monoclinic (P21/c) Hf0.5Zr0.5O2 with Ge on 6.25% of the cation sites and uncompensated vacancies on 1.56% of the O sites, stress-free, one quasi-random Hf15Zr15Ge2O63 cell by r2SCAN+rVV10 (remark: not checked against measurements) => E − E_Pca2_1 -31.7 meV per formula unit
normal-density amorphous SiO2 prepared by bond switching with a single In interstitial, mean over cells' lowest sites by DD-PBE0 on r2SCAN geometries (remark: not checked against measurements; the glass is a bond-switching model) => (+3/+2) triple donor level above the valence band 2.55 eV, (+2/+1) double donor level above the valence band 2.57 eV, (+1/0) donor level above the valence band 7.74 eV
model SiOCH: methylated a-SiO2, 2.8 Si-CH3 nm⁻², 1.4 OH nm⁻², reaction O-H* + Ta(NMe2)5 → O-Ta(NMe2)4* + HNMe2 (Ta(NMe2)5 = pentakis(dimethylamido)tantalum) at a full inhibitor layer of bis(dimethylamino)dimethylsilane (bound by SiMe2(NMe2)2 + H* → SiC4H12N* + C2H7N; 0.7 per nm²), 1.45 nm² cell by optB88-vdW//r2SCAN+rVV10 (remark: not checked against measurements; one patch of a glass that a learned potential made; the slab may have a lower form) => reaction energy before product desorption, relative to the separated reactants -1.32 eV, reaction energy from the separated reactants to the separated products -0.87 eV
Si(100)-(2×1) surface with one OH and one H per dimer and all OH groups aligned on one side of the row, bis(ethylcyclopentadienyl)ruthenium adsorbed on a full inhibitor layer of (dimethylamino)trimethylsilane (bound by SiMe3(NMe2) + H* → SiC3H9* + C2H7N; 3.4 per nm²), less one molecule per cell,, 1.18 nm² cell by transition-state theory on HSE06-D3(BJ)//r2SCAN+rVV10 (remark: not checked against measurements; with estimated vibrations) => Arrhenius desorption activation energy of the intact molecule at 250 °C 0.89 eV, decadic logarithm of the molecular desorption rate constant in s⁻¹ at 150 °C 7.6, decadic logarithm of the molecular desorption rate constant in s⁻¹ at 250 °C 9.7, decadic logarithm of the molecular desorption rate constant in s⁻¹ at 350 °C 11.0
germanium, Ge_i, at the measured lattice, charge +1, spin 1/2, about Cs symmetry, nucleus: Ge with 5 Ge at 2.41 to 2.82 Å, 5.13 Å from the atom with the most spin by DD-PBE0 on HSE06 geometries (remark: this charge is never the stable one; the isotropic part lacks core polarization) => isotropic ⁷³Ge hyperfine constant -16.5 MHz, b(⁷³Ge) (hyperfine tensor with A∥ = a + 2b) -1.88 MHz
a single Cu adatom at a B step (with a triangular microfacet), with Al in every second site of its edge, of Cu(111) by transition-state theory on RPBE with r2SCAN+rVV10's prefactor (remark: the same calculation in r2SCAN+rVV10 missed its lab check on barriers; the added element's arrangement is assumed) => hopping rate per path along the step edge, at its foot, at 25 °C 6.4e+06 s⁻¹, hopping rate per path along the step edge, at its foot, at 100 °C 8.5e+07 s⁻¹, hopping rate per path along the step edge, at its foot, at 250 °C 1.6e+09 s⁻¹, hopping rate per path along the step edge, at its foot, at 400 °C 8.3e+09 s⁻¹
gadolinium and gallium co-doped monoclinic Hf0.5Zr0.5O2 (P21/c) on 6.25% and 6.25% of cation sites respectively, with 3.12% of O sites vacant for charge compensation, stress-free, one quasi-random Hf14Zr14Gd2Ga2O62 cell by DFT-LDA => mean static dielectric constant at fixed strain 19.1, lowest principal static dielectric constant at constant strain 16.1, intermediate principal static dielectric constant at constant strain 20.5, largest principal low-frequency dielectric constant, clamped (fixed strain) 20.8
gas-phase dissociation GeCl3(OtBu) → GeCl2(OtBu) + Cl by PBE0-D3(BJ)//ωB97X-D3(BJ) (remark: not checked against measurements) => bond dissociation energy at 0 K 3.79 eV
gaseous SiCpH2, name: (cyclopentadienyl)dihydridosilicon by r2SCAN-D4//ωB97X-D3(BJ) (remark: not checked against measurements) => vertical ionisation energy (VIE) 7.59 eV, AIE 6.18 eV, vertical first electron affinity 0.81 eV, adiabatic electron affinity (AEA) for forming the rearranged anion 1.47 eV, VDE of the rearranged anion 2.17 eV
amorphous Al2O3 surface with an OH density of 7.2 nm⁻², reaction HCOOH → O2CH* + H* (by O-H scission), 1.11 nm² cell, gas at 10 Pa by transition-state theory on optB88-vdW//r2SCAN+rVV10 (remark: r2SCAN+rVV10 missed its lab check on sticking probabilities; includes a surface proton's move; one patch of a glass that a learned potential made; the product can fall back, so it assumes a further step that takes 1 s; the slab has a lower form; with estimated vibrations) => log10 of the net rate per site in s⁻¹ at 150 °C, ignoring competing reactions 1.5, log10 of the net rate per site in s⁻¹ at 250 °C, ignoring competing reactions -0.5, log10 of the net rate per site in s⁻¹ at 350 °C, ignoring competing reactions -2.6, log10 of the net rate per site in s⁻¹ at 450 °C, ignoring competing reactions -4.1
tetragonal PbTiO3(001) thin film (space group P4mm) with silver (001) top and bottom electrodes shorted together, 17 cation planes thick, ending in TiO2, fcc Ag strained to fit the film, abrupt single-domain model by r2SCAN+rVV10 (remark: not checked against measurements; the electrode is strained by up to 5.0%; carriers spilled into the film in r2SCAN+rVV10, so barriers and fields reflect a pinned band edge, not the interface) => internal electric field along the film normal (positive along the polarization) -3.7 MV/cm
TiI3 adsorbed on Si/Ti-terminated C54-TiSi2(131) (axes a < b < c) by optB88-vdW//rev-vdW-DF2 (remark: the same calculation in rev-vdW-DF2 missed its lab check on binding energies) => harmonic free energy of adsorption at 10 Pa and 200 °C -3.08 eV, harmonic free energy of adsorption at 10 Pa and 300 °C -2.79 eV, harmonic free energy of adsorption at 10 Pa and 400 °C -2.50 eV
the gas-phase dissociative electron attachment e⁻ + TeBr(NH2) → Te(NH2) + Br⁻ by CCSD(T)//ωB97X-D3(BJ) (remark: not checked against measurements) => thermochemical threshold at 0 K -1.01 eV
the reaction Al(CH3CH(CH2)CH3)(iPr-amd)* → Al(CH3CH(CH2)CH3)* + iPr-amd* on Al/Co-terminated CoAl(110), iPr-amd: N,N'-diisopropylacetamidinate by RPBE//rev-vdW-DF2 => activation energy from the adsorbed reactant 0.77 eV
the reaction ScCl* → Sc* + Cl* on Al/Sc-terminated Al3Sc(111) by r2SCAN+rVV10//rev-vdW-DF2 (remark: this method puts whole depositions too far uphill) => reaction energy with each species adsorbed separately 1.09 eV
Mo(cyclo-CCHCHCHCHCH)(C6H6)* → Mo(C6H6)* + cyclo-CCHCHCHCHCH* on Mo(110) by RPBE//rev-vdW-DF2 (remark: the barrier may be too low, as DFT didn't follow the whole path; the barrier may be far too high, as the path may not begin at the reactant's lowest pose) => activation energy from the adsorbed reactant 0.38 eV
tetragonal PbTiO3 with Sc replacing Ti at a head-to-tail 90° (101) domain wall, charge -1, defect at (0.5, 0.5, 0.5) of the non-polar parent's cell, one defect per 89 Å² of wall by PBEsol on r2SCAN+rVV10 geometries (remark: not checked against measurements; the periodic cell distorts the wall's potential step; uncorrected for its images' field, which can attract the wall; a lower bound) => overall DW propagation barrier across the defect site (easier direction) 0.165 eV, overall barrier to wall passage through the defect, higher-barrier direction 0.165 eV
tetragonal BaTiO3 in P4mm, Rh on Ti's site by HSE (remark: the perfect host is probably unstable at 0 K; a charge may not be stable) => lowest stable charge state -3 e
zinc oxide, vanadium dopant on a Zn site, charge +3, no free-carrier scattering, 1e20 defects/cm³ by r2SCAN + T-matrix and Boltzmann transport (remark: this method missed its lab check on dopants that give free carriers; the defect's scattering is probably a little low) => mean phonon scattering rate at 1.5 THz due solely to defect-induced IFC changes 4.9 ns⁻¹, mean phonon scattering rate at 2 THz due solely to defect-induced IFC changes 23 ns⁻¹, mean phonon scattering rate at 3 THz due solely to defect-induced IFC changes 130 ns⁻¹, mean phonon scattering rate at 4 THz due solely to defect-induced IFC changes 110 ns⁻¹
gas-phase reaction Hf(NHMe)4 → Hf(NHMe)3 + NHMe by a collision-limit estimate on CCSD(T)//PBE0-D3(BJ) (remark: not checked against measurements) => log10 of an upper bound on the high-pressure rate constant in s⁻¹ at 200 °C -26.1, log10 of an upper bound on the high-pressure rate constant in s⁻¹ at 300 °C -18.3, log10 of an upper bound on the high-pressure rate constant in s⁻¹ at 400 °C -12.7
splitting of the silicon model compound Si(OH)3-SiH3 at the Si-Si bond by the F⁻ anion in water, 1 further explicit water, etchant at 1 mol/L, associative path by LC-ωPBE-D3(BJ)/SMD//B3LYP-D4 (remark: this method missed its lab check; with so few waters the separated reactants lie too high, so the etchant seems too reactive) => Gibbs free energy of the reactant complex relative to the separated reactants at 25 °C -11.0 kJ/mol, Gibbs energy of activation Δ‡G for TS1 measured from the isolated reactants (formation of the Si-F bond, 25 °C) 11.6 kJ/mol, ΔG of the adduct intermediate with respect to the separate reactants at 25 °C -5.2 kJ/mol, Gibbs energy ΔG of the second TS (silicon–silicon bond cleavage and hydrogen transfer) relative to the separate reactants at 25 °C 20.6 kJ/mol, Gibbs energy ΔG of the post-reactive complex relative to the reactants at infinite separation (25 °C) -99.7 kJ/mol
non-crystalline In–Ga–Zn oxide with [In]:[Ga]:[Zn] = 2:3:1, O atom (bonded to 1 In and 2 Ga at 1.82 to 2.18 Å), defect-free, quenched sample 2 by r2SCAN with semicore states (remark: such values missed their lab check; a learned potential made the glass) => electric quadrupole coupling constant C_Q of the O-17 nucleus 5.11 MHz
CH2C(C)CO_ads on ruthenium (10-15) by rev-vdW-DF2 (remark: this method missed its lab check) => energy of formation from CH4(g), H2O(g) and H2(g) 3.64 eV
single HfS2 sheet placed on a single polar sheet of CuInP2S6, √3×√3 on 1×1 cells, rotated by 30°, the polar layer strained to fit, as the polar layer's dipole switches from away from HfS2 to toward it by rev-vdW-DF2 (remark: not checked against measurements) => change in total energy per unit area -1.62 meV/Å², change in the electrostatic potential step ΔV (vacuum above minus vacuum below) 0.906 V, change in ΔEV (EV of HfS2 minus EV of the polar layer) -0.444 eV, CBO change (HfS2 minus polar layer) -0.511 eV, Δ[⟨φ⟩(HfS2 atoms) − ⟨φ⟩(polar-layer atoms)] 0.491 V
reaction CH2* + O* → CH* + OH* on the Rh(211) surface by RPBE//rev-vdW-DF2 (remark: not checked against measurements) => reaction energy with each species adsorbed separately -0.43 eV
post-reaction complex for the gas-phase ligand metathesis SiBr4 + AlH(CH3)2 → SiHBr3 + Al(CH3)2Br, singlet by PW6B95-D3(BJ)//ωB97X-D3(BJ) (remark: not checked against measurements) => enthalpy relative to the separated reactants at 298 K -122.3 kJ/mol
an O vacancy in amorphous In-Ga oxide (In:Ga = 1:5), 180-atom sample no. 8, Fermi level at the conduction band minimum, against ½O2 by r²SCAN (remark: a learned potential made the glass; not checked against measurements) => E_form,min + E_mig (long-range), charge +2 3.91 eV
wurtzite GaN with Sc on 25% of the cation sites, (0001) film at -1% biaxial strain, one quasi-random Ga36Sc12N48 cell, lowest unconstrained path found for polarization reversal in 48 formula units by GGA-PBEsol (remark: not checked against measurements) => barrier height for polarization switching 94.7 meV per formula unit
interstitial H2 in a-In2O3, mean over sites beside voids by HISS (remark: a learned potential made the glass; not checked against measurements) => lowest Em (single H2 hop, q = 0) 0.83 eV, lowest single-step barrier for H2 → M–H + OH (q = 0) 0.49 eV
cubic nickel disilicide in Fm-3m, B_Si by r²SCAN (remark: not checked against measurements; the real crystal may never be dilute in its defects) => formation energy above that of the most favorable B site, at the Ni-rich extreme where the formation energy of a native defect falls to zero 0.00 eV, formation energy above that of the most favorable B site, at the Si-rich extreme where the formation energy of a native defect falls to zero 1.13 eV, formation energy relative to the most stable B site, at the midpoint of the chemical potential range 0.01 eV
Si3Ge (space group P-4m2) in which Ga replaces 6.25% of the Ge atoms (7.5×10²⁰ cm⁻³), ordered alloy, periodic array of neutral dopants, at the undoped r2SCAN lattice, no spin-orbit coupling by TASK on r2SCAN geometries (remark: not checked against measurements) => Fermi energy measured down from the top of the valence band in the dopant-free host with as many holes and a uniform neutralizing background 0.317 eV
pyridine adsorbed on bare NiSi(010), in the setting Pnma, whose b is the shortest axis, coverage 0.89 per nm², intact by rev-vdW-DF2 (remark: not checked against measurements; may include a relaxation of the slab itself; the thin slab distorts; the surface is metastable, as it has a lower form) => electronic adsorption energy ΔE_ads, exothermic negative -1.89 eV